Calculated properties

Calculations on interstitial H in Mg2Si (Fm-3m) with hybrid DFT (HSE06) (remark: further charges may be stable) yield a (+/-) thermodynamic transition level above the valence band edge of 0.45 eV and a (+/-) thermodynamic transition level below the conduction band edge of 0.11 eV.
Calculations on n-type carriers in tetragonal Ba5Hf4S13 (I4/mmm, #139) with r2SCAN + spin-orbit coupling (remark: The undoped crystal's own electrons and holes change the coefficient by 10 μV/K or more up to 10¹⁸ per cm³ at 900 K, and the second set's often at heavier doping and lower temperature too. Those values hang on the gap, and on giving electrons and holes the same relaxation time. r2SCAN usually makes a gap too narrow. HSE06 gives these bands a gap of 1.37 eV) yield a highest power factor normalised by the relaxation time at 300 K of 5.0 ×10¹⁰ W/(m K² s), a highest power factor normalised by the relaxation time at 600 K of 11 ×10¹⁰ W/(m K² s) and a highest power factor normalised by the relaxation time at 900 K of 20 ×10¹⁰ W/(m K² s).
With r2SCAN+U, we obtain for CuAu2F8 (P21/c) a principal EFG component V_zz at the Au site of -28.2 ×10²¹ V/m² and a (V_xx − V_yy)/V_zz at the Au site of 0.12.
With r2SCAN+rVV10, we obtain for monoclinic AuAsTe (Cm, #8) a principal EFG component V_zz at the Au site of 23.9 ×10²¹ V/m², a (V_xx − V_yy)/V_zz at the Au site of 0.41, a magnitude of C_Q(Au) of 316 MHz and a max. NQR freq. (Au) of 163 MHz.
With hybrid DFT (HSE06), we obtain for interstitial Ag in amorphous La2Si2O7 (remark: this method failed its lab check; a learned potential made the glass) a standard deviation over sites of the +2/+1 transition level above the valence band edge of 0.18 eV, a standard deviation over sites of the +1/0 transition level above the valence band edge of 0.19 eV, a standard deviation over sites of the 0/-1 transition level above the valence band edge of 0.32 eV and a standard deviation over sites of the +1/-1 transition level above the valence band edge of 0.19 eV.
Calculations on the 197Au Mössbauer spectrum of hexagonal Y3RhAu2Zn3 (P-62m, #189) with DFT (r2SCAN) yield an electric quadrupole splitting at the gold nucleus of 1.16 mm/s, a principal EFG component V_zz at the Au site of 10.9 ×10²¹ V/m² and a (V_xx − V_yy)/V_zz at the Au site of 0.00.
With HSE06 + spin-orbit coupling, we obtain for cubic TiRuIrIn (F-43m, #216) a Seebeck coefficient S (undoped, DOS scattering, 300 K) of 458 μV/K, a Seebeck coefficient S (undoped, DOS scattering, 600 K) of 247 μV/K and a Seebeck coefficient S (undoped, DOS scattering, 900 K) of 179 μV/K.
With r2SCAN+rVV10 shifted to the HSE06 gap, we obtain for triclinic C20H24CdCl2N4O10 (P-1, #2) an Abbe number of 5.8.